First-principles data

Within one-shot HSE06 on r2SCAN+rVV10 orbitals and geometries, an antipolar Pbca ZrO2 (001) slab in vacuum (6 cation layers) (indexing cell 10.1 × 5.3 × 5.1 Å, adsorbates: none, defects per 53 Å² cell: 2 Gd_Zr and 1 V_O, dopant location: middle layers) (remark: not checked against measurements; the doped film is only metastable; includes a rearrangement of a face) is found to have a solution energy relative to bixbyite Gd2O3 and monoclinic ZrO2 of 0.200 eV per Gd.